DFT results

Q: What does r²SCAN give for Ni2CoSr (space group R-3m)?
A: The mean density of states in a window of roughly ±0.2 eV centred on EF is 0.882 states/eV per atom, the ⟨vF⟩ is 3.380 10⁵ m/s, the spin polarization P close to the Fermi level is -59.44 % and the largest on-site spin moment is 1.906 μ_B.

Task: estimate the HSE result for neutral Ag on the Cu site in CuAgSr2As2 (space group P-6m2) (24-atom supercell, elemental reference states) (remark: doubtful: it includes the strain energy of another functional's geometry).
Answer: defect formation energy 0.06 eV